DFT results

We ran PBEsol+SOC on rhombohedral Co<sub>2</sub>Se<sub>3</sub>(0001) surface (space group R-3c) (5.2 Å film) and found that its work function is 5.32 eV.
We ran DFT-PBEsol on a film, in (100) orientation, of Ir<sub>8</sub>Rh (about 8 Å thick ({110} on the underlying cubic axes), with Ni for the outermost Ir) and found that its work function is 4.71 eV.
We ran HISS on hexagonal Mg<sub>3</sub>Ir<sub>2</sub>RhIn<sub>3</sub>(10-10) surface (space group P-62m) (13.2 Å film) (remark: doubtful: the k-mesh, or the interpolation on it, may be too coarse) and found that its work function is 4.13 eV.
When hexagonal SrPtZn(11-20) surface (space group P-6m2) (4.3 Å film) is calculated with r²SCAN+rVV10, the work function is 2.97 eV.
We ran DFT-r2SCAN on monoclinic Ba<sub>2</sub>Cu<sub>4</sub>Zn<sub>5</sub>(100) surface (space group C2/m) (10.2 Å film) and found that its work function is 2.46 eV.
When hexagonal CoPt<sub>5</sub>(10-10) surface (space group P-62m) (12.3 Å film) is calculated with DFT-PBEsol, the work function is 5.36 eV.
We ran DFT-r2SCAN on the (100) surface of Zr3Fe (space group Cmcm) (8.1 Å film) and found that its work function is 3.25 eV.
When tetragonal Au<sub>2</sub>Sn(101) surface (space group I4/mmm) (13.6 Å film) is calculated with DFT-HSE06, the work function is 4.36 eV.